r2SCAN meta-GGA run on wurtzite AlN alloyed with Mg and Ti at 8.33% and 8.33% of the cation sites, respectively, single-domain (0001) epitaxial film, +3% biaxial strain, alloy modeled by one Al40Mg4Ti4N48 SQS (remark: not checked against measurements) finished: elastic constant C11 = 320 GPa, elastic constant C12 = 103 GPa, elastic constant C13 = 111 GPa, elastic constant C33 = 222 GPa, elastic constant C44 = 125 GPa
DFT-LDA run on wurtzite AlN with Ga on 16.7% of the cation sites and La on 16.7% of the cation sites, stress-free, one quasi-random Al32Ga8La8N48 cell, single domain (remark: not checked against measurements) finished: elastic constant C11 = 273 GPa, elastic constant C12 = 128 GPa, elastic constant C13 = 105 GPa, elastic constant C33 = 302 GPa, elastic constant C44 = 73 GPa
r²SCAN+rVV10 run on ZrO2:Si (Pca2₁, Si on 6.25% of cation sites), biaxially strained (-2%) (111) film, one Zr30Si2O64 special quasi-random supercell, monodomain state, direction 1 the long axis and direction 3 the polar axis, with P measured from fluorite (remark: not checked against measurements; the polar phase is strongly distorted) finished: elastic constant C11 = 318 GPa, elastic constant C22 = 373 GPa, elastic constant C33 = 380 GPa, elastic constant C23 = 128 GPa, elastic constant C13 = 114 GPa, elastic constant C12 = 129 GPa
r2SCAN meta-GGA run on wurtzite ZnO doped with 25% Ca on the cation sites, cell and ions relaxed to zero stress, one Zn36Ca12O48 SQS cell, single ferroelectric domain (remark: not checked against measurements) finished: elastic constant C11 = 172 GPa, elastic constant C12 = 113 GPa, elastic constant C13 = 100 GPa, elastic constant C33 = 136 GPa, elastic constant C44 = 35 GPa
DFT-LDA run on dysprosium-doped Hf0.5Zr0.5O2 in the polar Pca2_1 phase, Dy on 12.5% of cation sites with compensating V_O on 3.12% of O sites, stress-free, one Hf14Zr14Dy4O62 SQS, monodomain, 1 = long axis, 3 = polarization direction with fluorite as the nonpolar reference (remark: not checked against measurements) finished: elastic constant C11 = 353 GPa, elastic constant C22 = 391 GPa, elastic constant C33 = 393 GPa, elastic constant C23 = 142 GPa, elastic constant C13 = 134 GPa, elastic constant C12 = 160 GPa
r2SCAN meta-GGA run on wurtzite AlN doped with 16.7% Cr on the cation sites, cell and ions relaxed to zero stress, one Al40Cr8N48 SQS cell, single ferroelectric domain (remark: not checked against measurements; the gap is narrow, which makes responses unsure) finished: elastic constant C11 = 323 GPa, elastic constant C12 = 189 GPa, elastic constant C13 = 132 GPa, elastic constant C33 = 288 GPa, elastic constant C44 = 108 GPa
DFT (PBEsol) run on polar orthorhombic (Pca21) Hf0.5Zr0.5O2 with Si on 3.12% of the cation sites and uncompensated vacancies on 3.12% of the O sites, stress-free, one quasi-random Zr16Hf15SiO62 cell, single domain, axis 1 the long one and 3 along the polarization as counted from fluorite (remark: not checked against measurements) finished: elastic constant C11 = 342 GPa, elastic constant C22 = 342 GPa, elastic constant C33 = 352 GPa, elastic constant C23 = 114 GPa, elastic constant C13 = 102 GPa, elastic constant C12 = 123 GPa
r2SCAN meta-GGA run on GaN (wurtzite), O content 12.5% of anion sites, compensating cation vacancies 4.17% of cation sites, σ = 0, Ga46N42O6 supercell, monodomain (remark: not checked against measurements) finished: elastic constant C11 = 324 GPa, elastic constant C12 = 121 GPa, elastic constant C13 = 88 GPa, elastic constant C33 = 361 GPa, elastic constant C44 = 88 GPa
r²SCAN+rVV10 run on polar orthorhombic (Pca21) HfO2 with Sn on 6.25% of the cation sites and uncompensated vacancies on 1.56% of the O sites, stress-free, one quasi-random Hf30Sn2O63 cell, single domain, axis 1 the long one and 3 along the polarization as counted from fluorite (remark: not checked against measurements) finished: elastic constant C11 = 372 GPa, elastic constant C22 = 390 GPa, elastic constant C33 = 388 GPa, elastic constant C23 = 125 GPa, elastic constant C13 = 103 GPa, elastic constant C12 = 137 GPa
r2SCAN meta-GGA run on ZrO2:Ge (Pca2₁, Ge on 6.25% of cation sites), biaxially strained (-2%) (001) film, one Zr30Ge2O64 special quasi-random supercell, monodomain state, direction 1 the long axis and direction 3 the polar axis, with P measured from fluorite (remark: not checked against measurements) finished: elastic constant C11 = 378 GPa, elastic constant C22 = 386 GPa, elastic constant C33 = 412 GPa, elastic constant C23 = 146 GPa, elastic constant C13 = 115 GPa, elastic constant C12 = 165 GPa
r²SCAN+rVV10 run on wurtzite AlN doped with 33.3% La on the cation sites, single-domain (0001) epitaxial film, -1% biaxial strain, alloy modeled by one Al32La16N48 SQS (remark: not checked against measurements) finished: elastic constant C11 = 210 GPa, elastic constant C12 = 122 GPa, elastic constant C13 = 103 GPa, elastic constant C33 = 244 GPa, elastic constant C44 = 42 GPa
DFT-LDA run on magnesium-doped ZrO2 in the polar Pca2_1 phase, Mg on 3.12% of cation sites with compensating V_O on 1.56% of O sites, biaxially strained (0%) (111) film, one Zr31MgO63 special quasi-random supercell, monodomain state, direction 1 the long axis and direction 3 the polar axis, with P measured from fluorite (remark: not checked against measurements) finished: elastic constant C11 = 379 GPa, elastic constant C22 = 382 GPa, elastic constant C33 = 373 GPa, elastic constant C23 = 131 GPa, elastic constant C13 = 125 GPa, elastic constant C12 = 156 GPa